crystal	space group	case	functional	result
yttrium copper sulfide YCuS₂	P2₁/c, monoclinic	-	r2SCAN meta-GGA	a 6.371 Å; cell length b 6.989 Å; lattice parameter c 6.729 Å
CdHg4Te5	Cm	-	r2SCAN meta-GGA	a 8.048 Å; cell length b 23.23 Å; lattice parameter c 4.645 Å
platinum silver fluoride PtAgF₆	P3̄1c, trigonal	oxygen substitutional on fluorine, dopant: O, 8.33%	r2SCAN meta-GGA	a 5.015 Å; lattice parameter c 9.905 Å; average distance from the dopant site to its nearest neighbor 1.838 Å; change in average atomic volume -1.411 %
Y4AgZn	P4/mmm	-	r2SCAN meta-GGA	a 3.577 Å; lattice parameter c 12.66 Å
titanium ruthenium germanide TiRuGe	Pnma, orthorhombic	silicon substitutional on germanium, 1 of 8 replaced	r2SCAN meta-GGA	a 6.111 Å; cell length b 4.016 Å; lattice parameter c 7.341 Å; average distance from the impurity site to the 9 nearest atoms 2.553 Å; change in average atomic volume -0.507 %
hafnium niobium carbide Hf₆NbC₇	R3̄m, rhombohedral	-	r2SCAN meta-GGA	a 3.263 Å; lattice parameter c 55.98 Å
bismuth selenide Bi₃Se₄	R3̄m, rhombohedral	calcium substitutional on bismuth (site 2 of 2), 1 of 12 replaced	r2SCAN+D3(BJ)	a 4.279 Å; lattice parameter c 38.72 Å; average distance from the impurity site to the 6 nearest atoms 3.003 Å; change in average atomic volume 0.287 %
Sc₃HfC₂S₂	P3m1, trigonal	selenium substitutional on sulfur (next to 3 Hf and 3 Sc), 1 of 8 replaced	r2SCAN meta-GGA	a 3.435 Å; lattice parameter c 12.00 Å; average distance from the impurity site to the 6 nearest atoms 2.715 Å; change in average atomic volume 0.883 %